Q: What does HISS give for the (10-10) surface of Cu2Si in P-62m (4.0 Å film) (remark: doubtful)?
A: The electron work function is 4.55 eV.